First-principles data

slab model of the tetragonal HfO₂ (101) surface (P42/nmc, free-standing, 6 cation layers), Miller indices based on a 3.6 × 3.6 × 5.2 Å unit cell, unpassivated, 2 In_Hf + 1 V_O per 45 Å² cell, In in the first subsurface cation layer / PBEsol on r2SCAN+rVV10 geometries (remark: the same calculation in r2SCAN+rVV10 missed its lab check; the doped film is only metastable; the doped film is only metastable with the dopants in the middle; includes a rearrangement of a face with the dopants in the middle) / In segregation energy from the middle of the slab, negative values favourable -0.393 eV per In
Al1 As1, germanium interstitial migration, path: the lowest for long-range travel, charge +2 / GGA-PBEsol (remark: not checked against measurements) / activation energy for migration 1.55 eV / ΔV_m (> 0 if the migration barrier rises under compression) 7.1 Å3 / strain derivative of the migration barrier for biaxial strain in the (001) plane (tensile positive) -32 meV/% / minimum strain derivative of the migration barrier over orientations, uniaxial stress along [110] (tensile strain positive) -49 meV/% / upper limit over orientations of the slope of hopping barrier versus tensile strain, uniaxial loading along [110] 18 meV/%
gas-phase protonolysis TS for WH₃Cl₃ + H₂ → WH₄Cl₂ + HCl, singlet reaction channel / ωB97X-D3(BJ) / H-Cl distance (forming bond) 1.54 Å / MBO of the forming H–Cl bond 0.45
non-crystalline In₂O₃, O atom (bonded to 3 In; 3.83 Å from the defect) at two interstitial H from a split H2 (charge 0; as one H on metal and a hydroxyl; the metals nearest to either H are In at 1.9 Å, In at 2.1 Å, In at 2.6 Å, In at 2.6 Å and In at 3.1 Å) / HSE06 on r2SCAN geometries (remark: such values missed their lab check; a learned potential made the glass; includes a lasting rearrangement of the glass) / ¹⁷O quadrupole coupling C_Q (eQV_zz/h) 3.21 MHz